Task: estimate the HSE06 result for ordered ZnS$_{0.25}$Se$_{0.75}$ (space group No. 8) (ε$_{biax}$ = -1.5% in the (001) plane, all other strains zero).
Answer: computed E$_{g}$^dir 2.671 eV